Computed values

Q: What does DFT-HSE06 give for neutral antisite Ni on the B sublattice in YNi₃AlB (P6/mmm, no. 191) (36-atom cell, from the pure elements) (remark: doubtful: it includes the strain energy of another functional's geometry)?
A: The energy of formation is 2.26 eV.

Task: estimate the OFR2 result for a neutral Pt vacancy (next to 6 Au and 6 Pt) in Pt3Au2 (P-3m1) (35-atom cell, Au-rich) (remark: doubtful: it includes the strain energy of another functional's geometry).
Answer: energy of formation 1.30 eV